Simulation summary

Nb2W2CN3 (Pm, no. 6); DFT-PBEsol; D(E) averaged from about 0.4 eV below to about 0.4 eV above EF 0.225 states/eV per atom
rocksalt ZrN; r2SCAN+rVV10; D(E) averaged from about 0.2 eV below to about 0.2 eV above EF 0.322 states/eV per atom; average electron speed at the Fermi level 10.51 10⁵ m/s
Ga8Se7S (Cm, no. 8), Al atom occupying a Ga lattice site (site 2 of 8), 1-in-16 replacement; PBE+D3(BJ); cell parameter a 32.33 Å; lattice parameter b 3.748 Å; c-axis lattice parameter 6.490 Å; ⟨d⟩ from the doped site to its 4 NNs 2.398 Å; change in average atomic volume 0.009 %
HfZrO4 (P21/m), (010) surface, 3.6 Å film; DFT-PBEsol; electron affinity 2.49 eV
MoVS4 (P-3m1, no. 164); optB86b-vdW; D(E) averaged from about 0.4 eV below to about 0.4 eV above EF 0.301 states/eV per atom; spin polarisation in the vicinity of the Fermi level -15.23 %; maximum local spin moment 0.659 μB
Ga10P8SbAs (Pm, no. 6); HSE06@PBE; computed bandgap 1.04 eV
Si3H, two-dimensional crystal, F-terminated in place of the outermost H; WC; ionisation energy 6.57 eV
(10-10)-oriented AuInO2 surface (R-3m, no. 166), t_film = 3.8 Å; DFT-r2SCAN; nearest-neighbor distance averaged over all atoms 2.022 Å; distance between the top and bottom atomic planes of the slab 2.790 Å; closest atom–atom distance 1.924 Å